{"formula": "Nb6WC2P5", "sg": "P3m1", "xc": "PET-OMAD-S (machine-learned potential)", "lowest zone-center optical phonon frequency (negative if imaginary) [cm-1]": 61.77}
{"formula": "Mg3CdZn2S6", "sg": "P3m1, No. 156", "xc": "PBEsol", "lowest zone-center optical phonon frequency (negative if imaginary) [cm-1]": 29.18, "⟨ε∞⟩": 5.066, "long-wavelength index of refraction (isotropic average)": 2.251}
{"formula": "Mn2Ni4AuSi", "sg": "R-3m", "xc": "SevenNet-l3i5 (machine-learned potential)", "lowest zone-center optical phonon frequency (negative if imaginary) [cm-1]": 68.29}
{"formula": "cubic perovskite lead metastannate", "xc": "PBE", "lowest zone-center optical phonon frequency (negative if imaginary) [cm-1]": -111.0, "⟨ε∞⟩": 6.253}
{"formula": "cubic cadmium selenide", "sg": "F-43m, No. 216", "case": "ε_biax = +1% in the (001) plane", "xc": "MACE-MPA-0 (machine-learned potential)", "lowest zone-center optical phonon frequency (negative if imaginary) [cm-1]": 142.9}
{"formula": "MgCd2ZnTe4", "sg": "Cm, No. 8", "xc": "PET-OMat-S (machine-learned potential)", "lowest zone-center optical phonon frequency (negative if imaginary) [cm-1]": 31.41}
{"formula": "chalcopyrite cadmium silicon arsenide", "xc": "r²SCAN", "lowest zone-center optical phonon frequency (negative if imaginary) [cm-1]": 51.13}
{"formula": "CuZr2", "sg": "I4/mmm, No. 139", "xc": "PBE", "lowest zone-center optical phonon frequency (negative if imaginary) [cm-1]": 128.0}
{"formula": "InGaP2", "sg": "P-4m2", "case": "on the lattice of InGaAs2", "xc": "PBEsol", "lowest zone-center optical phonon frequency (negative if imaginary) [cm-1]": 84.73}
{"formula": "tin diselenide", "case": "isolated sheet", "xc": "PBE", "lowest zone-center optical phonon frequency (negative if imaginary) [cm-1]": 104.5}
{"formula": "Y2ScGaN4", "sg": "P4mm, No. 99", "xc": "r²SCAN", "lowest zone-center optical phonon frequency (negative if imaginary) [cm-1]": -229.9}
{"formula": "Hg5S3Se2", "sg": "R3m, No. 160", "xc": "LDA", "lowest zone-center optical phonon frequency (negative if imaginary) [cm-1]": 17.35}